Task: estimate the DFT-r2SCAN result for a neutral bismuth vacancy defect (site 2 of 2) in rhombohedral Bi4 La8 Sb1 Te3 (R-3m) (periodic cell with 32 atoms).
Answer: density of states N(E) averaged over approximately E_F ± 0.4 eV 0.518 states/eV per atom

Q: What does vdW-DF give for substitutional indium on the silver site in orthorhombic Ag1 Mo5 Nb1 Pt1 (Pmm2) (1 of 4 replaced)?
A: The density of states N(E) averaged over approximately E_F ± 0.4 eV is 0.993 states/eV per atom.

Q: What does DFT-PBEsol give for a neutral aluminum-on-zinc antisite defect in tetragonal Al1 Ba4 Zn1 (P4/mmm) (periodic cell with 24 atoms)?
A: The density of states N(E) averaged over approximately E_F ± 0.4 eV is 0.920 states/eV per atom.

Q: What does DFT-HSE06 give for trigonal Ag1 Mg3 Y3 Zn2 (P31m)?
A: The density of states N(E) averaged over approximately E_F ± 0.4 eV is 0.635 states/eV per atom.

Q: What does DFT-HSE06 give for a neutral scandium vacancy defect in tetragonal Al3 Mo1 Sc4 (I4/mmm) (periodic cell with 32 atoms)?
A: The density of states N(E) averaged over approximately E_F ± 0.4 eV is 0.463 states/eV per atom.

Q: What does HSE06+D3(BJ) give for a neutral tin vacancy defect (next to 2 S and 4 Se) in monoclinic S3 Se3 Sn4 Te2 (Pm) (periodic cell with 24 atoms)?
A: The density of states N(E) averaged over approximately E_F ± 0.4 eV is 0.058 states/eV per atom.

Q: What does DFT-PBEsol give for substitutional nickel on the platinum site (site 3 of 4) in tetragonal Al1 Pt9 Sn2 (P4/mmm) (1 of 36 replaced)?
A: The density of states N(E) averaged over approximately E_F ± 0.4 eV is 0.418 states/eV per atom.

Q: What does r2SCAN+D3(BJ) give for tetragonal Nb1 Pt1 Rh2 (P4/mmm)?
A: The density of states N(E) averaged over approximately E_F ± 0.4 eV is 0.550 states/eV per atom.

Task: estimate the DFT-PBEsol result for substitutional germanium on the tin site in monoclinic Ag1 Au7 In2 Sn2 (C2/m) (1 of 4 replaced).
Answer: density of states N(E) averaged over approximately E_F ± 0.4 eV 0.355 states/eV per atom

Q: What does DFT-HSE06 give for orthorhombic Cu1 Mg4 Y1 (Cmmm)?
A: The density of states N(E) averaged over approximately E_F ± 0.4 eV is 0.451 states/eV per atom.

Task: estimate the DFT (LDA) result for a neutral H interstitial in BaSrMg4 (F-43m) (24-atom cell).
Answer: density of states N(E) averaged over approximately E_F ± 0.4 eV 0.753 states/eV per atom

Q: What does DFT-PBEsol give for monoclinic Ba6 Ca2 Cl1 O17 Ru4 (C2/m)?
A: The density of states N(E) averaged over approximately E_F ± 0.4 eV is 0.574 states/eV per atom.

Q: What does DFT-PBEsol give for trigonal Ir2 Mg3 Si2 Zn1 (P3m1)?
A: The density of states N(E) averaged over approximately E_F ± 0.4 eV is 0.252 states/eV per atom.

Q: What does GFN1-xTB (tight binding) give for a neutral carbon-on-germanium antisite defect (site 3 of 6) in monoclinic C3 Ge6 Si5 (Cm) (periodic cell with 28 atoms)?
A: The density of states N(E) averaged over approximately E_F ± 0.4 eV is 0.090 states/eV per atom.

Q: What does DFT-HSE06 give for TiTaAl2 (P4/mmm)?
A: The density of states N(E) averaged over approximately E_F ± 0.4 eV is 0.445 states/eV per atom.

Q: What does HISS give for the neutral boron self-interstitial in triclinic B2 Pt5 (P-1) (periodic cell with 28 atoms)?
A: The density of states N(E) averaged over approximately E_F ± 0.4 eV is 0.246 states/eV per atom.

Q: What does DFT-HSE06 give for monoclinic C1 Fe2 La1 Si2 Y1 (Cm)?
A: The density of states N(E) averaged over approximately E_F ± 0.4 eV is 0.291 states/eV per atom, the G_H is 73.57 GPa, the isotropic Young's modulus in the Voigt–Reuss–Hill (VRH) scheme is 180.7 GPa, the ω_max(Γ) of the simulation cell is 809.9 cm-1, the ΔH_mix relative to Y2Fe2CSi2 (C2/m) and La2Fe2CSi2 (C2/m) is 27.05 meV atom⁻¹ and the Poisson's ratio from the Hill-averaged bulk and shear moduli is 0.228.

Task: estimate the SG4 result for substitutional phosphorus on the sulfur site in hexagonal N2 S1 Ti2 (P63/mmc) (1 of 6 replaced).
Answer: density of states N(E) averaged over approximately E_F ± 0.4 eV 0.157 states/eV per atom

Task: estimate the DFT (LDA) result for a neutral silicon vacancy defect (site 6 of 6) in monoclinic C5 Ge3 Si6 Sn2 (Pm) (periodic cell with 32 atoms).
Answer: density of states N(E) averaged over approximately E_F ± 0.4 eV 0.146 states/eV per atom

Q: What does DFT-r2SCAN give for substitutional zirconium on the tantalum site in hexagonal Ge1 Mn1 Ta1 (P-62m) (1 of 9 replaced)?
A: The density of states N(E) averaged over approximately E_F ± 0.4 eV is 0.647 states/eV per atom, the electron spin polarization in an energy window around E_F is -22.39 %, the net μ_spin per cell is 24.98 Bohr magnetons and the maximum site-projected spin moment is 3.131 Bohr magnetons.

Q: What does DFT (LDA) give for TaSiGe2 (P-4m2)?
A: The density of states N(E) averaged over approximately E_F ± 0.4 eV is 0.740 states/eV per atom.

Q: What does DFT-PBEsol give for the neutral hydrogen interstitial in hexagonal In3 Mg2 Ni3 (P63/mcm) (periodic cell with 32 atoms)?
A: The density of states N(E) averaged over approximately E_F ± 0.4 eV is 0.344 states/eV per atom.

Task: estimate the DFT-HSE06 result for substitutional platinum on the palladium site (next to 6 Au and 6 Pd) in monoclinic Au6 Pd5 (C2/m) (1 of 15 replaced).
Answer: density of states N(E) averaged over approximately E_F ± 0.4 eV 0.404 states/eV per atom

Q: What does HISS give for substitutional bismuth on the tellurium site in tetragonal Cu1 Ga2 Te4 (P-42m) (1 of 16 replaced)?
A: The density of states N(E) averaged over approximately E_F ± 0.4 eV is 0.313 states/eV per atom.

Task: estimate the DFT-PBEsol result for substitutional tin on the gallium site in tetragonal Ga1 Ni1 Pt2 (P4/mmm) (1 of 8 replaced).
Answer: density of states N(E) averaged over approximately E_F ± 0.4 eV 0.773 states/eV per atom, electron spin polarization in an energy window around E_F -16.12 % and maximum site-projected spin moment 0.397 Bohr magnetons

Q: What does DFT (LDA) give for Pb substituting for Cu in RbUCuS3 (Cmcm) (1 in 6)?
A: The density of states N(E) averaged over approximately E_F ± 0.4 eV is 1.102 states/eV per atom, the electron spin polarization in an energy window around E_F is 86.02 %, the net μ_spin per cell is 12.98 Bohr magnetons and the maximum site-projected spin moment is 1.846 Bohr magnetons.

Task: estimate the DFT-HSE06 result for substitutional palladium on the silver site in orthorhombic Ag2 Ba5 Sn1 (Fmmm) (1 of 8 replaced).
Answer: density of states N(E) averaged over approximately E_F ± 0.4 eV 0.742 states/eV per atom

Q: What does DFT-HSE06 give for substitutional bismuth on the tungsten site (site 1 of 3) in orthorhombic N4 V1 W3 (Pmm2) (1 of 12 replaced)?
A: The density of states N(E) averaged over approximately E_F ± 0.4 eV is 0.379 states/eV per atom.

Q: What does DFT-HSE06 give for a neutral niobium-on-rhodium antisite defect (site 4 of 4) in tetragonal Nb2 Rh9 Sc1 (P4/mmm) (periodic cell with 48 atoms)?
A: The density of states N(E) averaged over approximately E_F ± 0.4 eV is 0.473 states/eV per atom.

Task: estimate the MVS result for a neutral barium vacancy defect (site 2 of 2) in 6H-BaFeO3 (periodic cell with 30 atoms).
Answer: density of states N(E) averaged over approximately E_F ± 0.4 eV 0.129 states/eV per atom, electron spin polarization in an energy window around E_F -25.92 %, net μ_spin per cell 22 Bohr magnetons and maximum site-projected spin moment 3.881 Bohr magnetons

Q: What does HSEsol give for NbPt6In (P4/mmm)?
A: The density of states N(E) averaged over approximately E_F ± 0.4 eV is 0.202 states/eV per atom.

Q: What does MS1 give for substitutional hafnium on the zirconium site in tetragonal Ir2 Ni1 Zr1 (P4/mmm) (x_Hf = 12.5%)?
A: The density of states N(E) averaged over approximately E_F ± 0.4 eV is 0.728 states/eV per atom.